Calculated properties

Q: What does optB88-vdW//r2SCAN+rVV10 give for tetrakis(dimethylamido)hafnium adsorbed on a full inhibitor layer of butanethiol (bound by BuSH + OH* → C4H9S* + H2O; 3.0 per nm²), less one molecule per cell, on hydroxylated monoclinic ZrO2(-111), with 4.5 bridging OH per nm² (1.33 nm² cell) (remark: not checked against measurements)?
A: The ΔE_ads for the molecularly adsorbed state (negative = stable) is -1.53 eV.

Q: What does r2SCAN ΔSCF on r2SCAN+rVV10 geometries give for a surface Hf atom (bonded to 6 O and H; 1.0 Å below the adsorbate-free surface's top heavy atom) beside reacted SiH4 (split into SiH3 (on Hf and O) and H (on Hf)) on clean m-HfO2(001) (θ = 0.95 nm⁻²) (remark: its lab check passed, but had no case like this; the surface is metastable, as it has a lower form; other products may be lower; less sure for a transition metal in a compound)?
A: The hafnium 4f7/2 core-electron binding energy shift (ΔCEBE) from the same level in the substrate is -0.21 eV, the initial-state contribution to the Hf 4f7/2 core-level shift relative to the substrate peak is -0.30 eV and the relaxation contribution to the Hf 4f7/2 chemical shift with respect to the substrate peak is 0.09 eV.

Q: What does rev-vdW-DF2//r2SCAN+rVV10 give for the reaction [C5H7O2]* + Hf(MeCp)2Me(OMe) → Me* + [C5H7O2]Hf(MeCp)2(OMe)* (Hf(MeCp)2Me(OMe) = methoxo(methyl)bis(methylcyclopentadienyl)hafnium) at a full inhibitor layer of acetylacetone (enol) (bound by Hacac → C5H7O2* + ½ H2; 2.7 per nm²) on bare tungsten(110) (cell footprint 1.48 nm²) (remark: not checked against measurements)?
A: The adsorbed-product state energy with respect to the isolated reactants is 0.32 eV.

Task: estimate the HSE06 ΔSCF on r2SCAN+rVV10 geometries result for a surface O atom (bonded to 4 Al; 3.5 Å below the surface's top heavy atom; O-Al 1.85 to 1.97 Å; one of 5 alike) of hydroxylated α-Al2O3(1-102), with 4.1 terminal OH and 4.1 bridging OH per nm².
Answer: O 1s core ionization energy (vacuum-level reference, calibrated using one measured peak) 536.07 eV and oxygen 1s core-electron binding energy shift (ΔCEBE) from the same level in the substrate 0.31 eV

Task: estimate the rev-vdW-DF2 on r2SCAN+rVV10 geometries result for one H2O molecule in vitreous AlN (at the minimum-energy site of one simulation cell, centre 1.83 Å from the closest atom of the guest-free glass, closest contact H···N = 1.36 Å) (remark: not checked against measurements; a learned potential made the glass; bonds of the glass change; for the intact gas, which may also react with the glass).
Answer: solution energy (relative to the free gas, negative if bound) 3.01 eV

Task: estimate the r2SCAN meta-GGA result for an additional tin atom in the amorphous SiO2 matrix (charge 0 e, most stable site in each amorphous cell, cell-averaged) (remark: a learned potential made the glass).
Answer: net Bader charge of Sn 1.04 e and total magnetic moment 0 μB

Task: estimate the r2SCAN+rVV10 result for coherently strained Zn on Au(100).
Answer: in-plane misfit strain with respect to bcc (100) of the same atomic volume (positive in tension) -5.0 %

Q: What does PBEsol + Boltzmann transport with a constant relaxation time give for LuPd2Si [Pnma, no. 62] (r2SCAN-relaxed structure, c < b < a) (remark: the same calculation in r2SCAN missed its lab check on Hall coefficients for a constant mean free path; so anisotropic that a polycrystal's value can lie far from the mean)?
A: The low-field ordinary Hall constant at 295 K for a field applied along the a direction (positive if hole-like) is -9.38 ×10⁻¹⁰ m³/C, the ordinary low-field Hall coefficient RH for B ∥ b at 295 K (negative for electrons) is -5.58 ×10⁻¹⁰ m³/C, the normal Hall coefficient at 295 K in a weak magnetic field parallel to c (negative for n-type conduction) is -4.61 ×10⁻¹⁰ m³/C and the orientationally averaged weak-field ordinary Hall coefficient at 295 K is -6.52 ×10⁻¹⁰ m³/C.

Q: What does PBE0-D3(BJ)//ωB97X-D3(BJ) give for the gas-phase dissociative ionization e⁻ + GeMe3(dmae) → GeMe2(dmae)⁺ + CH3 + 2 e⁻ (dmae: 2-dimethylaminoethoxo) (remark: not checked against measurements)?
A: The thermodynamic energy threshold E_thr at 0 K is 7.69 eV.

Q: What does B2GP-PLYP-D3(BJ)//ωB97X-D3(BJ) give for the gas-phase dissociative electron attachment e⁻ + Ru(EtCp)Et(CO) → RuEt(CO) + EtCp⁻ (remark: not checked against measurements)?
A: The thermodynamic energy threshold E_thr at 0 K is 2.73 eV.

Task: estimate the r2SCAN-D4//ωB97X-D3(BJ) result for the gas-phase dissociative electron attachment e⁻ + RuOF3 → RuOF2⁻ + F (remark: not checked against measurements).
Answer: thermodynamic energy threshold E_thr at 0 K 1.03 eV

Q: What does ωB97M-V with measured sublimation enthalpies give for the reaction Mo((CH3)3CN)2Cl2(g) + 2/3 NH3(g) → Mo(s) + 2 CH3C(CH2)CH3(g) + H2(g) + 4/3 N2(g) + 2 HCl(g) (remark: this method missed its lab check)?
A: The ΔrH(298 K) is 1.19 eV.

Q: What does rev-vdW-DF2 give for the reaction Al(CH3)(Cp)* → Al(Cp)* + CH3* on Al/Ni-terminated NiAl(110) (remark: this method puts whole depositions too far uphill)?
A: The reaction energy with each species adsorbed separately is -0.10 eV.

Q: What does r2SCAN+rVV10 give for Sn on B's site beside an adatom of H in free-standing monolayer h-BN (remark: the conduction band edge is a weakly bound state; such values missed their lab check)?
A: The E_CBM - E(1-/0) is 0.89 eV.

Q: What does PBE0-D3(BJ)//ωB97X-D3(BJ) give for the gas-phase electron–C2HF5 collision process yielding the C2F5⁺ fragment ion, a neutral H atom and 2 free electrons (parent molecule: pentafluoroethane)?
A: The thermodynamic energy threshold E_thr at 0 K is 13.47 eV.

Task: estimate the ωB97M-V//PBE0-D3(BJ) result for the gas-phase reaction P(OMe)3 + H2O → P(OH)(OMe)2 + MeOH (remark: not checked against measurements).
Answer: reaction enthalpy change, ΔH_rxn (298 K) 6.2 kJ/mol, reaction Gibbs free energy at 298 K and 1 bar 2 kJ/mol, reaction Gibbs free energy at 500 K and 1 bar -2 kJ/mol and reaction Gibbs free energy at 700 K and 1 bar -6 kJ/mol